compound; symmetry; case; theory; remark; A_iso(⁸⁹Y) [MHz]; axial component b of the ⁸⁹Y hyperfine tensor (where A∥ = a + 2b) [MHz]
cubic Y2O3; Ia-3; yttrium-site vacancy (V(Y)), charge +2, spin 3/2, on the Y site with 6 O at a mean 2.28 Å, about C2 symmetry, nucleus: Y with 6 O at 2.22 to 2.32 Å, 2.29 Å from the atom with the most spin, mean of 2 alike; PBEsol on HSE06 geometries; "the state is in doubt; the ground state is unsure; the isotropic part lacks core polarization"; 1.90; 0.06